Calculations on Al4AsInSb4 (space group Imm2) with DFT-r2SCAN yield an average electron effective mass of 0.19 m₀.
Calculations on CsH5P2O8 (space group P-1) (-1.5% biaxial strain in the (100) plane) with DFT-PBEsol yield an average electron effective mass of 0.50 m₀.
With DFT-r2SCAN, we obtain for calcium ferrite-type CaAl2O4 (space group Pnma) an average electron effective mass of 0.88 m₀.
Calculations on Pd2Si2TiZr (space group R3m) (+1.6% biaxial strain in the (11-20) plane) with DFT-PBEsol (remark: doubtful) yield an average electron effective mass of 1.01 m₀.